First-principles data

crystal	case	method	remark	step formation energy β per unit length extrapolated to infinite terrace width from 4.5–11.3 Å wide terraces [meV/Å]
WSi<sub>2</sub>	step running along the [001] direction on the (110) facet, C11b, no reconstruction, single-height step	GGA-PBEsol	the same calculation in r2SCAN+rVV10 missed its lab check	133.6